Calculated properties

formula & symmetry & system & functional & E_vac − E_F [eV] \\
\hline
Hf3B4 & Immm & (001) surface, ending in Hf over B & r2SCAN meta-GGA & 3.86 \\